DFT results

Within DFT-LDA, the (11-20) surface of Ba2YS3 in P-3m1 (12.5 Å film) is found to have a density of states within about 0.2 eV of the Fermi level of 0.403 states/eV per atom.
the Mg-Nb-Rh compound Mg4NbRh5 in P4/mmm was studied in DFT-LDA (remark: doubtful: it includes the strain energy of another functional's geometry), where its energy of formation equals -0.47 eV/atom.
A Sr-for-Ba substitution in Ba-Rh-Zn compound BaRh2Zn2 in I4/mmm (1 in 5) was studied in HSE03, where its density of states within about 0.4 eV of the Fermi level equals 0.291 states/eV per atom.
A neutral W interstitial in Cs2WClBr5 in I4mm (36-atom cell) was studied in r2SCAN+SOC, where its density of states within about 0.4 eV of the Fermi level equals 0.602 states/eV per atom.
Within EV93, a neutral Au interstitial in AuSe6Br2 in P-1 (27-atom cell) (remark: doubtful: the average over energy may be far from the value at the Fermi level itself, and can even change the other way) is found to have a density of states within about 0.4 eV of the Fermi level of 0.251 states/eV per atom.
Within HSEsol+SOC, the (100) face of La-Ir-In compound LaIr2In2 in I4/mmm (6.4 Å film) is found to have a work function of 4.10 eV.
Within DFT (r2SCAN), Al substituting for Si in TiSiC2 in P3m1 (1 in 9) is found to have a lattice constant a of 3.247 Å, a lattice constant c of 5.145 Å, a mean distance from the doped site to its 4 nearest neighbours of 2.035 Å and a change in volume per atom of 0.669 %.
Within r2SCAN+rVV10, the (11-20) face of Co-Pd-Ni compound Co3PdNi2 in P3m1 (6.3 Å film) (remark: doubtful: it includes the strain energy of another functional's geometry) is found to have a surface energy of 2.39 J/m2.
Within N12, Ba4HfSnRu2O12 in R-3m (remark: doubtful: it includes the strain energy of another functional's geometry) is found to have an energy of mixing from Ba4HfRu3O12 and Ba4HfSn3O12 in the R-3m structure of 52.93 meV/atom.
An Ag-for-Zn substitution in ZnInPS in R3m (1 in 7) was studied in DFT (r2SCAN), where its calculated widest gap near the Fermi level equals 1.362 eV and its calculated gap between filled and empty levels equals 0.000 eV.
Within TM, the (110) surface of ScCuSnS3 in Cmc21 (3.6 Å film) is found to have an electron affinity of 3.43 eV.
Within hybrid DFT (HSE06), Cd substituting for In (4-fold site) in Au2CuIn2Sn in P-4m2 (1 in 8) is found to have a density of states within about 0.4 eV of the Fermi level of 0.311 states/eV per atom.
Within DFT (PBEsol), a (100)-oriented film of Ba-Zn-Al compound BaZnAl3 (about 13 Å thick, with Mg for the outermost Zn) is found to have a mean distance to the nearest neighbour of 2.805 Å, a height between the outermost atoms of 11.60 Å and a distance from a replaced site to the nearest atom of the rest of the film of 2.766 Å.
Within r2SCAN+rVV10, Zr3Ti4N7 in R-3m is found to have a density of states within about 0.4 eV of the Fermi level of 0.370 states/eV per atom.
lanthanum scandate in R-3 was studied in hybrid DFT (HSE06), where its shear modulus (Hill average) equals 50.88 GPa, its Young's modulus (Hill average) equals 136.1 GPa, its elastic constant C11 equals 239.5 GPa, its elastic constant C12 equals 128.2 GPa, its elastic constant C13 equals 91.67 GPa and its elastic constant C33 equals 178.8 GPa.
CaZnSbH(11-20) surface in R3m (6.4 Å film) was studied in hybrid DFT (HSE06), where its surface energy equals 0.50 J/m2.